crystal & symmetry & functional & bulk modulus [GPa] \\
\hline
Ni$_8$Cu$_3$ & C2/m & PET-OMat-S (machine-learned potential) & 190 \\